Computed values

- Pd9Ga2Te [P4/mmm]: r2SCAN meta-GGA electronic density of states at the Fermi level N(EF) 0.66 per eV per atom
- Ba4LaTa10O30 [Imm2]: r2SCAN meta-GGA electronic density of states at the Fermi level N(EF) 0.10 per eV per atom
- YNiAl4Ge2 [R-3m]: r2SCAN meta-GGA electronic density of states at the Fermi level N(EF) 0.15 per eV per atom
- MgPd6Cu2 [P42/mnm]: r2SCAN meta-GGA electronic density of states at the Fermi level N(EF) 0.65 per eV per atom
- Nb2V3Si [P63/mmc]: r2SCAN meta-GGA electronic density of states at the Fermi level N(EF) 0.82 per eV per atom
- Mg3In2Sn [P4/mmm]: r2SCAN meta-GGA electronic density of states at the Fermi level N(EF) 0.36 per eV per atom
- Y3Rh2Sn3 [P-62m]: r2SCAN meta-GGA electronic density of states at the Fermi level N(EF) 0.54 per eV per atom
- CuMnVS4 [Imma]: r2SCAN meta-GGA electronic density of states at the Fermi level N(EF) 0.32 per eV per atom